chalcopyrite SnCdAs2 (I-42d), -1.5% (110) biaxial strain | HSE06 | theoretical band gap: 0.35 eV; vs observed: unstrained SnCdAs2 (chalcopyrite, I-42d): band gap = 0.26 eV
RbIn2TiCl6 (R3), +0.75% biaxial strain in the (0001) plane | HSE06 (remark: doubtful: the run may have ended in a false, metastable or unconverged electronic or spin state) | theoretical band gap: 0.00 eV